| Compound | Symmetry | Case | Functional | Remark | Electron affinity [eV] | experiment |
|---|---|---|---|---|---|---|
| (11-20)-oriented ordered Cd<sub>0.5</sub>Zn<sub>0.5</sub>Te surface | R3m | 9.0 Å slab | PW91 | - | 3.74 | - |
| (11-20)-oriented ZnCd<sub>2</sub>Se<sub>2</sub>Te surface | P3m1 | 6.6 Å slab | GGA-PBE | - | 4.03 | - |
| Al2SeS | P63mc | sheet, 1 layer | HSE06@PBE | doubtful | 3.76 | - |
| (11-20)-oriented In<sub>2</sub>CO surface | R3m | 9.2 Å slab | r2SCAN meta-GGA | - | 4.73 | - |
| (0001)-oriented alpha-gallium(III) oxide surface | - | 4.5 Å slab | GGA-PBE | - | 4.09 | Ga2O3 (β): electron affinity 4 eV (bulk) |
| GeTiO<sub>3</sub> | R-3 | 2D sheet, 2 ML | LDA+U | - | 3.86 | - |
| Pt3TeS2Se3 | - | sheet | DFT-LDA | - | 4.56 | - |
| (001)-oriented ordered Ge<sub>0.5</sub>Si<sub>0.5</sub>O<sub>2</sub> surface | P2<sub>1</sub>/c | 9.4 Å slab | GGA-PBE | - | 4.63 | - |